{"compound": "a-Hf-La-Al-O (cation ratio Hf:La:Al = 59:24:17)", "method": "r2SCAN+rVV10", "remark": "a learned potential made the glass; this method failed its lab check; its conductivities tend to be low", "harmonic (Allen-Feldman) thermal conductivity at 600 K [W/m·K]": 0.916}
{"compound": "amorphous Ti50Hf25La25 oxide", "method": "r2SCAN+rVV10", "remark": "a learned potential made the glass; this method failed its lab check; its conductivities tend to be low", "κ_AF(300 K) [W/m·K]": 0.843, "thermal diffusivity at 300 K [mm²/s]": 0.347}
{"compound": "iron-cobalt-boron metallic glass (40 at.% Fe, 25 at.% Co and 35 at.% B)", "method": "r²SCAN", "remark": "a learned potential made the glass", "mass density [g/cm^3]": 7.352, "mean coordination number (MCN)": 11.755, "mean bond length [Å]": 2.358, "formation energy per atom [eV per atom]": -0.046}
{"compound": "a-IZO (Zn:In = 54:46)", "method": "r2SCAN+rVV10", "remark": "a learned potential made the glass", "Cahill minimum lattice thermal conductivity at 300 K [W/m·K]": 0.89, "Cahill-Pohl minimum thermal conductivity at high temperature [W/m·K]": 1.0, "longitudinal sound velocity v_l [km s⁻¹]": 4.95, "transverse sound speed c_T [km s⁻¹]": 2.42}
{"compound": "amorphous Si60Mg40 oxynitride with 51% N", "method": "r²SCAN", "remark": "a learned potential made the glass", "static dielectric constant": 9.085}
{"compound": "nickel-iridium-phosphorus metallic glass (64 at.% Ni, 18 at.% Ir and 18 at.% P)", "method": "r²SCAN", "remark": "a learned potential made the glass", "harmonic heat capacity at 500 K [J/(g K)]": 0.310, "harmonic heat capacity at 600 K [J/(g K)]": 0.313}
{"compound": "amorphous Hf68Nb21Bi11 oxide", "method": "r²SCAN", "remark": "a learned potential made the glass", "static dielectric constant": 19.533}
{"compound": "a-Zn-Ga-Sn-O (cation ratio Zn:Ga:Sn = 56:26:18)", "method": "r2SCAN+rVV10", "remark": "a learned potential made the glass", "harmonic heat capacity at 100 K [J/(g K)]": 0.207, "harmonic heat capacity at 150 K [J/(g K)]": 0.300, "harmonic heat capacity at 200 K [J/(g K)]": 0.371, "harmonic heat capacity at 250 K [J/(g K)]": 0.423, "harmonic heat capacity at 300 K [J/(g K)]": 0.461, "harmonic heat capacity at 400 K [J/(g K)]": 0.509}
{"compound": "a-Hf-La-Y-Si-O (cation ratio Hf:La:Y:Si = 53:19:19:9)", "method": "r2SCAN+rVV10", "remark": "a learned potential made the glass", "harmonic heat capacity at 500 K [J/(g K)]": 0.370, "harmonic heat capacity at 600 K [J/(g K)]": 0.382}
{"compound": "amorphous Fe60Al19B14Si7", "method": "r²SCAN", "remark": "a learned potential made the glass", "mass density [g/cm^3]": 6.13}
{"compound": "amorphous Ta-doped TiO2 (17 cation % Ta)", "method": "r2SCAN+rVV10", "remark": "a learned potential made the glass", "average Born effective charge of O [e]": -2.66, "average Born effective charge of Ta [e]": 6.62, "average Born effective charge of Ti [e]": 5.36}
{"compound": "a-Si-Ba-P-O (cation ratio Si:Ba:P = 71:19:10)", "method": "r2SCAN+rVV10", "remark": "a learned potential made the glass", "average Born effective charge of Ba [e]": 2.61, "average Born effective charge of O [e]": -1.67, "average Born effective charge of P [e]": 3.32, "average Born effective charge of Si [e]": 3.22}
{"compound": "a-IZO (Zn:In = 69:31)", "method": "r2SCAN+rVV10", "remark": "a learned potential made the glass", "optical relative permittivity ε_opt": 4.54, "static dielectric constant": 13.6}
{"compound": "amorphous Co79P11Nb10", "method": "r²SCAN", "remark": "a learned potential made the glass", "mass density [g/cm^3]": 8.493, "mean coordination number (MCN)": 12.435, "mean bond length [Å]": 2.544, "formation energy per atom [eV per atom]": -0.047}
{"compound": "amorphous Y-doped HfO2 (11 cation % Y)", "method": "r2SCAN+rVV10", "remark": "a learned potential made the glass", "Cahill minimum lattice thermal conductivity at 300 K [W/m·K]": 0.92, "Cahill-Pohl minimum thermal conductivity at high temperature [W/m·K]": 1.0, "longitudinal sound velocity v_l [km s⁻¹]": 4.82, "transverse sound speed c_T [km s⁻¹]": 2.50}
{"compound": "amorphous silicon-arsenic-antimony-selenium (19 at.% Si, 9 at.% As, 7 at.% Sb and 65 at.% Se)", "method": "r2SCAN with HSE06's shift", "remark": "a learned potential made the glass; this method failed a lab check: Tauc gap, between like materials", "calculated Tauc band gap [eV]": 2.014}